Task: estimate the r2SCAN result for bismuth at a substitutional site paired with bismuth at a substitutional site in germanium (using measured cell parameters, net charge 0) (remark: such values missed their lab check; one k-point can split like atoms by about 0.3 eV).
Answer: initial-state Ge 2p binding-energy shift from the perfect crystal (mean over 3 atoms 2.9 Å from the defect's centre) -0.12 eV, initial-state Ge 2p binding-energy shift from the perfect crystal (mean over 3 atoms 3.9 Å from the defect's centre) -0.03 eV, initial-state Ge 2p binding-energy shift from the perfect crystal (mean over 3 atoms 4.4 Å from the defect's centre) -0.03 eV, initial-state Ge 2p binding-energy shift from the perfect crystal (mean over 2 atoms 4.6 Å from the defect's centre) 0.01 eV, initial-state Ge 2p binding-energy shift from the perfect crystal (mean over 2 atoms 4.8 Å from the defect's centre) 0.08 eV and initial-state Ge 2p binding-energy shift from the perfect crystal (mean over 3 atoms 4.9 Å from the defect's centre) 0.08 eV